{"formula": "hexagonal magnesium diboride", "case": "fluorine atom occupying a boron lattice site, substitution level 1/48", "xc": "r2SCAN+SOC", "substitution energy E_sub [eV]": -1.62}